Calculated properties

* Ta3B2 [P4/mbm], (100)-oriented surface, 9.3 Å thick: PET-OMat-S (machine-learned potential) surface energy per unit area 3.09 J/m^2